Task: estimate the HSE06 ΔSCF on r²SCAN+rVV10 geometries result for a C atom (bonded to 2 H, C and Al; C-C 1.54 Å, C-Al 1.96 Å) of intact adsorbed AlEt3 on a-HfO2 with F coverage of 6.7 nm⁻² (coverage 0.84 per nm²) (remark: not checked against measurements; one small patch, and a learned potential made the glass; the surface is metastable, as it has a lower form).
Answer: C 1s core-level shift vs. C bonded to 2 H, C and Al in gas-phase Al(C2H5)3 -0.88 eV